Computed values

compound	system	theory	remark	defect level (+1/0) above EV of a-Si3N4 [eV]
interstitial Cl near the interface of SiO2 on Si3N4	2.5 Å into the amorphous SiO2 from interface 2, bonded to 1 N at charge +1, bonded to 1 Si at charge -1	r2SCAN	one site in one model; one charge is only metastable; its depth differs with its charge; the same calculation in HSE06 missed its lab check	-0.42